Within optB88-vdW//rev-vdW-DF2, Si2H6 adsorbed on Mo(110) precovered with 8.9 Cl per nm² (1.12 nm² cell) (remark: a rough estimate, and no saddle) is found to have an energy barrier for the molecule to penetrate the adlayer, relative to the gas phase of 0.53 eV.

Within scalar-relativistic CCSD(T), a pair of neutral Al and Pt atoms in vacuum (lowest state found, E(AB) − E(A) − E(B)) (remark: not checked against measurements) is found to have an interaction energy ΔE_int at 0.6 Å of 815.5 eV, an interaction energy ΔE_int at 0.7 Å of 481.9 eV and an interaction energy ΔE_int at 0.8 Å of 296.8 eV.

Within r2SCAN-D4//ωB97X-D3(BJ), the oxidative addition of NH3 to Rh(acac)(CO) to form RhH(acac)(NH2)(CO) in the gas phase (acac: acetylacetonate) (remark: the same calculation in ωB97M-V missed its lab check on transition metals' reaction enthalpies; a species has a lower, rearranged form) is found to have an enthalpy of reaction at 298 K of -63.0 kJ mol⁻¹.

Within r2SCAN+rVV10, a surface Cu atom (bonded to 11 Cu; 1.1 Å below the surface's top heavy atom; one of 12 alike) of bare Cu(110) is found to have a lower end of the Cu–Cu bond-length range of 2.46 Å and a longest Cu–Cu bond of 2.56 Å.

The reaction Ru(tmm)(CO)3 → Ru(tmm)(CO)2* + CO (Ru(tmm)(CO)3 = tricarbonyl(trimethylenemethane)ruthenium) on H-passivated Si(100)-2×1 with each dimer atom bonded to one H (1.18 nm² periodic slab, gas held at 10 Pa) was studied in transition-state theory on rev-vdW-DF2//r2SCAN+rVV10 (remark: this method missed its lab check on sticking probabilities; with estimated vibrations), where its Arrhenius activation energy of the surface reaction starting from the adsorbed state at 250 °C equals 1.63 eV, its log10[k(250 °C)/s⁻¹] for the adsorbed precursor state reacting equals -2.0, its decadic logarithm of the reverse reaction rate constant, k in s⁻¹, at 250 °C equals 3.8 and its log10 of the reactive sticking coefficient at 250 °C equals -16.6.

Te_P at the (110) APB in GaP (space group F-43m, no. 216) (after in-plane sliding from the ideal configuration, defect charge +1, with respect to the same defect in the bulk) was studied in HSE06 on r2SCAN geometries (VASP) (remark: not checked against measurements; the reference site may not be converged), where its site energy at 1.0 Å from the fault center with 1 P and 3 Ga neighbors equals 0.292 eV, its site energy at 2.9 Å from the fault center with 4 Ga neighbors equals 0.061 eV and its site energy at 4.8 Å from the fault center with 4 Ga neighbors equals -0.013 eV.

Within LDA, Pca2₁ HfO2 with Al on 12.5% and Nb on 12.5% of the cation sites (fully relaxed, single Hf24Al4Nb4O64 SQS) is found to have a one third of the trace of the static dielectric tensor at fixed strain of 23.5, a static dielectric constant along the long a axis at fixed strain of 19.5, a low-frequency dielectric constant along [010], clamped cell of 25.9 and a clamped static relative permittivity along the polar axis c of 25.1.

Within LDA, polar o-Hf0.5Zr0.5O2 with 6.25% of the cations replaced by Gd and 1.56% of the O sites left vacant as compensation (fully relaxed, single Hf15Zr15Gd2O63 SQS) (remark: not checked against measurements) is found to have a lattice parameter a of 5.213 Å, a b lattice parameter of 5.015 Å and a c-axis length of 5.045 Å.